{"compound": "fluorinated (1̄11) surface of monoclinic HfO₂ with 18.3 F atoms per nm²", "system": "top Hf atom (originally bonded to 6 F; already out on the surface, 6.3 Å from its lattice site) carrying 2 Br (the surface has 2 F fewer), in a rebuilt form of the surface, 1.31 nm² cell", "method": "r²SCAN+rVV10", "remark": "the surface has many rebuilt forms, and lower ones may exist; the surface is metastable, as it has a lower form", "Bader net atomic charge (NAC) of Hf [e]": 2.62, "sum of the Bader charges of the ligands [e]": -1.16, "outward shift of the Hf atom [Å]": 0.00, "minimum Hf-surface bond length [Å]": 2.18, "Nb(Hf–surface), remaining": 3}
{"compound": "(100)-oriented HfF₄ surface", "system": "top Hf atom (originally bonded to 6 F) carrying 2 OiPr (the surface has 2 F fewer), 1.52 nm² cell", "method": "r²SCAN+rVV10", "remark": "a state may be metastable", "Bader net atomic charge (NAC) of Hf [e]": 2.79, "sum of the Bader charges of the ligands [e]": -1.11, "outward shift of the Hf atom [Å]": 0.05, "minimum Hf-surface bond length [Å]": 2.04, "Nb(Hf–surface), remaining": 4}
{"compound": "amorphous HfOF2", "system": "top Hf atom (originally bonded to 6 F) carrying 1 NH3, 1.39 nm² cell", "method": "r²SCAN+rVV10", "remark": "a state may be metastable; one site of one small amorphous model", "Bader net atomic charge (NAC) of Hf [e]": 2.88, "sum of the Bader charges of the ligands [e]": 0.14, "outward shift of the Hf atom [Å]": 0.13, "minimum Hf-surface bond length [Å]": 2.07, "Nb(Hf–surface), remaining": 5}
{"compound": "chlorinated monoclinic HfO₂(1̄11) surface at a Cl coverage of 9.2 nm⁻²", "system": "top Hf atom (originally bonded to 4 O and 3 Cl) carrying 2 CH3COO (the surface has 2 Cl fewer), 1.31 nm² cell", "method": "r²SCAN+rVV10", "remark": "includes the strain of a crowded layer", "Bader net atomic charge (NAC) of Hf [e]": 2.64, "sum of the Bader charges of the ligands [e]": -1.35, "outward shift of the Hf atom [Å]": 2.36, "minimum Hf-surface bond length [Å]": 2.05, "Nb(Hf–surface), remaining": 3}